{"compound": "CaO₈SrW₂", "space_group": "P1̄", "method": "HSE06 hybrid DFT", "average volume per atom [Å³ per atom]": 17.6}
{"compound": "CuReO₄ (copper(I) perrhenate)", "space_group": "Cmcm", "method": "r2SCAN+U", "average volume per atom [Å³ per atom]": 14.0}